With PBEsol + Boltzmann transport with a constant mean free path, we obtain for LaIrAs (space group I41md) (r2SCAN structure) (remark: the same calculation in r2SCAN missed its lab check) an effective carrier density derived from the magnitude of the averaged Hall coefficient at 295 K of 2.59 ×10²² cm⁻³ and a μ_H(295 K) per nm of mean free path of 1.11 cm²/Vs.